First-principles data

Task: estimate the LDA result for a sheet of ZrSnS2Se2 (space group Pm) (2 layers) (remark: doubtful).
Answer: work function φ 6.3 eV

Q: What does vdW-DF2 give for the (100) surface of lanthanum iridium silicide LaIrSi₃ (space group No. 107) (4.3 Å thick film)?
A: The work function φ is 4.0 eV.

Task: estimate the PW91 result for the CGe₄Sn(112̄0) surface (space group No. 156) (3.9 Å thick film).
Answer: work function φ 4.5 eV

Task: estimate the PBE+D3(BJ) result for an atomically thin sheet of HfTe₂ (hafnium ditelluride) (space group No. 164) (2-layer stack).
Answer: work function φ 4.7 eV

As measured, WN (phase not stated) has a work function of 5 eV.
Task: estimate the PBEsol result for the (101̄0) surface of WN (tungsten mononitride) (space group No. 186) (5.0 Å thick film).
Answer: work function φ 5.0 eV

Q: What does r²SCAN give for the half-Heusler AsMnNi(110) surface (4.0 Å thick film)?
A: The work function φ is 4.3 eV.

Task: estimate the PBEsol result for the (100) surface of HfMoSi (space group Pnma) (10.4 Å film).
Answer: work function φ 3.4 eV

Q: What does PBEsol give for the MnP-type nickel germanide(100) surface (10.6 Å thick film)?
A: The work function φ is 4.7 eV.

Q: What does r2SCAN+rVV10 give for a sheet of HfTeS2 (space group P21/m) (1 layer)?
A: The work function φ is 4.8 eV.

Q: What does PBE give for the MoSi2-type CuHf₂(001) surface (space group No. 139) (22.3 Å thick film)?
A: The work function φ is 3.9 eV.

Q: What does LDA give for the CNTi₄(100) surface (space group No. 119) (4.2 Å thick film)?
A: The work function φ is 3.7 eV.

Q: What does r²SCAN give for a film with its surfaces parallel to the (112̄0) planes of TaN (tantalum nitride) (thickness ≈ 10 Å, V substituted for the outermost Ta)?
A: The work function φ is 3.9 eV.

Task: estimate the r²SCAN result for the (010) surface of FeSb₂ (iron diantimonide) (space group No. 58) (16.1 Å thick film) (remark: doubtful).
Answer: work function φ 4.8 eV

Task: estimate the PBEsol result for the (110) surface of Nb2VCN2 (space group I4/mmm) (8.6 Å film).
Answer: work function φ 3.5 eV

Task: estimate the PBEsol result for the ordered In₀.₅Ga₀.₅Te(112̄0) surface (space group No. 166) (6.3 Å thick film).
Answer: work function φ 4.4 eV

Measurements on the (110) surface of Pd (Fm-3m) find a work function of 5.2 eV (single crystal, (110) face, photoemission).
Task: estimate the LDA result for the (110) surface of Pd (space group Fm-3m) (21.9 Å film).
Answer: work function φ 5.2 eV

Q: What does PBE give for the (110) surface of TiGeSi (space group F222) (8.4 Å film)?
A: The work function φ is 3.8 eV.

Q: What does PBEsol give for the (101̄0) surface of tantalum niobium nitride Ta₂NbN₃ (space group No. 189) (4.5 Å thick film)?
A: The work function φ is 4.6 eV.

Q: What does PBEsol give for the L10 GaTi(110) surface (9.8 Å thick film)?
A: The work function φ is 4.1 eV.

Experiment gives CrSi2 (P6222) a work function of 3.7 eV.
Task: estimate the r²SCAN result for the (0001) surface of C40 CrSi2 (space group P6222) (10.5 Å film).
Answer: work function φ 4.2 eV

Q: What does PBEsol give for the rock-salt indium monotelluride(001) surface (15.4 Å thick film)?
A: The work function φ is 4.4 eV.

Task: estimate the vdW-DF-cx result for the (112̄0) surface of hafnium tungsten nitride HfWN₂ (space group No. 187) (4.4 Å thick film).
Answer: work function φ 3.7 eV

Q: What does LDA give for an atomically thin sheet of HfSe₂Te₂Zr (space group No. 12) (2-layer stack)?
A: The work function φ is 5.2 eV.

Q: What does r²SCAN give for a film with its surfaces parallel to the (001) planes of In (indium) (thickness ≈ 9 Å, Al substituted for the outermost In) (remark: doubtful)?
A: The work function φ is 4.1 eV.